Computed values

| crystal | space group | case | method | remark | result |
|---|---|---|---|---|---|
| GaVO4 (gallium orthovanadate) | C2/m | small electron polaron | r2SCAN | - | trapping energy 0.50 eV; level below conduction band 1.23 eV; distortion energy 0.73 eV; hopping barrier 0.17 eV |
| MgCaSrSbAs | Cmc21 | self-localized hole | r²SCAN+rVV10 | no self-trapped carrier was found | trapping energy 0.00 eV |
| AlInN2 | Pmc21 | small electron polaron | r2SCAN | no self-trapped carrier was found | trapping energy 0.00 eV |
| KCa4(BO3)3 | Ama2 | self-trapped electron | r2SCAN | - | trapping energy 0.70 eV; level below conduction band 2.87 eV; distortion energy 2.17 eV |
| Mg2BrCl3 | R-3m | self-trapped hole | r²SCAN+rVV10 | - | trapping energy 0.65 eV; level above valence band 1.85 eV; distortion energy 1.20 eV; hopping barrier 0.45 eV |
| Ruddlesden-Popper HfSr2O4 | I4/mmm | self-localized hole | r2SCAN | The perfect crystal gains by a distortion that a defect or a carrier set off in another calculation, so it is probably unstable at 0 K, and these numbers are for the undistorted form | trapping energy 0.80 eV; level above valence band 2.26 eV; distortion energy 1.40 eV; hopping barrier 0.08 eV |
| Sn2PtRuTa2 | I-42d | small electron polaron | r2SCAN | no self-trapped carrier was found | trapping energy 0.00 eV |
| wurtzite boron monophosphide | - | self-localized hole | r2SCAN | no self-trapped carrier was found | trapping energy 0.00 eV |